According to r²SCAN, PaPt2AlSi (P4/nmm) has a volume per atom of 17.7 Å^3/atom.